DFT results

| Compound | Case | Functional | Remark | Result |
|---|---|---|---|---|
| Ru (0001), bare | dicarbonyl(cyclopentadienyl)cobalt adsorbed on a full inhibitor layer of acetic acid (bound by AcOH → C2H3O2* + ½ H2; 7.6 per nm²), 1.57 nm² cell | transition-state theory on r²SCAN+rVV10 | not checked against measurements; with estimated vibrations | common logarithm of k_des in s⁻¹ for the molecularly adsorbed species leaving intact at 150 °C 12.8 |
| bare TiN(100) | SiH3(NSi2H6) adsorbed on a full inhibitor layer of aniline (bound by aniline → C6H6N* + ½ H2; 4.5 per nm²), less one molecule per cell,, 1.78 nm² cell, gas at 10 Pa | transition-state theory on rev-vdW-DF2//r²SCAN+rVV10 | not checked against measurements; with estimated vibrations | base-10 logarithm of the equilibrium fractional coverage of the intact adsorbate at 250 °C, without reactions -5.8 |
| chlorinated monoclinic HfO2(-111), with 2.3 terminal Cl and 6.9 bridging Cl per nm² | reaction Cl* + MoF6 → F* + MoF5Cl, 1.31 nm² cell, gas at 10 Pa | transition-state theory on HSE06-D3(BJ)//r²SCAN+rVV10 | r2SCAN+rVV10 missed its lab check on sticking probabilities; includes the strain of a crowded layer; the saddle covers only part of the step | log10 of the net rate per site in s⁻¹ at 150 °C, ignoring competing reactions -7.7; log10 of the net rate per site in s⁻¹ at 250 °C, ignoring competing reactions -6.4; log10 of the net rate per site in s⁻¹ at 350 °C, ignoring competing reactions -5.5; log10 of the net rate per site in s⁻¹ at 450 °C, ignoring competing reactions -4.8 |
| (101) face of α-cristobalite (SiO2) bearing 4.9 NH2 groups per square nanometer | reaction N-H* + Hf(MeCp)2Me(OMe) → N-Hf(MeCp)2Me* + MeOH (Hf(MeCp)2Me(OMe) = methoxo(methyl)bis(methylcyclopentadienyl)hafnium), 1.63 nm² cell | HSE06-D3(BJ)//r²SCAN+rVV10 | not checked against measurements; the slab has a lower form; the surface is metastable, as it has a lower form | reaction energy from the separated reactants to the separated products 0.03 eV |
| W(110) surface covered by half a monolayer of oxygen on triply coordinated sites in a (2×1) pattern | reaction RuO4 → RuO3* + O*, 1.13 nm² cell | r²SCAN+rVV10 | other bonds change too | dTS(Ru–O) of the bond cleaved in the reaction 2.55 Å; lower bound on the imaginary frequency along the reaction coordinate at the transition state 27 cm⁻¹; zero-point energy difference between the transition state and the separated reactants -0.02 eV |
| Si(100)-(2×1), with one H on each dimer atom, carrying the product of Ru(chd)(CO)3 → Ru(chd)(CO)2* + CO | H2 adsorbed, 1.18 nm² cell | transition-state theory on rev-vdW-DF2//r²SCAN+rVV10 | not checked against measurements | common logarithm of k_des in s⁻¹ for the molecularly adsorbed species leaving intact at 150 °C 12.7; common logarithm of k_des in s⁻¹ for the molecularly adsorbed species leaving intact at 250 °C 12.6; common logarithm of k_des in s⁻¹ for the molecularly adsorbed species leaving intact at 350 °C 12.6; common logarithm of k_des in s⁻¹ for the molecularly adsorbed species leaving intact at 450 °C 12.5 |
| Ru(0001) surface covered by disordered RuO2 with 3.8 OH/nm² (Ru native-oxide model) | reaction O-H* + AlMe3 → O-AlMe2* + CH4 (AlMe3 = trimethylaluminium), 1.57 nm² cell | RPBE//r²SCAN+rVV10 | not checked against measurements; its electronic state is in doubt; one patch of a glass that a learned potential made; the reference surface relaxed to a lower form | reaction energy before product desorption, relative to the separated reactants -1.19 eV; reaction energy from the separated reactants to the separated products -1.03 eV; ΔE, separated reactants → separated products, annealed surface -1.14 eV; energy required to desorb the gaseous product 0.16 eV |
| Cu (111), bare | trichloro(cyclopentadienyl)hafnium adsorbed on a full inhibitor layer of acetic acid (bound by AcOH → C2H3O2* + ½ H2; 6.7 per nm²), less one molecule per cell,, 1.48 nm² cell | optB88-vdW//r²SCAN+rVV10 | not checked against measurements; the adsorbed precursor has a lower state, perhaps behind a barrier | energy of molecular adsorption, with negative values meaning bound -0.63 eV |